Computed values

r²SCAN+rVV10 gives C22H23ClN2O3 (space group P1) a DOS effective mass md* of the conduction band of 11 mₑ, an effective density of states in the conduction band at 300 K of 9.1e+20 per cm³, a CB1–CB2 separation of 0.40 eV, a hole effective mass mh* of 34 mₑ, a hole density-of-states effective mass of 12 mₑ and an effective density of states in the valence band at 300 K of 1.1e+21 per cm³. r²SCAN+rVV10 predicts that C8H14Cu2N6O5 (space group C2/c) has a mean Bader effective charge QB of Cu of 1.11 e, a mean Bader effective charge QB of C of 1.06 e, a mean Bader effective charge QB of O of -1.24 e, a mean Bader effective charge QB of N of -1.32 e and a mean Bader effective charge QB of H of 0.24 e. DFT-r2SCAN predicts that Sr3Ni3Zn (space group Cmcm) has an optical dielectric constant (real part, 633 nm) of -2.9 and an imaginary dielectric function ε2(633 nm) of 15. r²SCAN+U+rVV10 predicts that CsZnFe2Cl8 (space group C2/m) has a N(EF) of 0.64 per eV per atom.